CuAl2-type AgIn2
functional: TASK
remark: not checked against measurements
total Fermi surface area, summed over both spins: 31.7 Å⁻²
Fermi velocity averaged over the Fermi surface: 14.0 ×10⁵ m/s
density of states at the Fermi level: 0.342 states/(eV atom)

isolated Cu adatom on W(110) with 25% Pd in the top layer
functional: PBEsol
remark: the same calculation in r2SCAN+rVV10 missed its lab check on metal adatoms; the added element's arrangement is assumed
ΔE_ads from the free atom (negative = exothermic): -3.857 eV